{"compound": "CH3-functionalized a-SiO2 with 4.1 Si-CH3 sites per nm²", "system": "O atom (in C3H6O2; bonded to H and C; donating an H bond to O) of reacted EtCOOH (turned into C4H9O2 (with CH3 from the slab, on Si)), coverage 0.69 per nm²", "method": "r²SCAN ΔSCF on r²SCAN+rVV10 geometries", "remark": "its lab check passed, but had no case like this; one small patch, and a learned potential made the glass; other products may be lower", "O 1s core-level binding energy (CLBE, from the surface's pre-adsorption vacuum level, aligned to one measured peak) [eV]": 537.90, "oxygen 1s core-electron binding energy shift (ΔCEBE) from the same level in the substrate [eV]": 0.56, "initial-state term of ΔEB(O 1s) relative to the substrate line [eV]": -0.04, "final-state contribution to the O 1s core-level shift relative to the substrate peak [eV]": 0.60}